Q: What does DFT (r2SCAN) give for BaY2TiO6 (P21)?
A: The average volume per atom is 15.5 A^3/atom.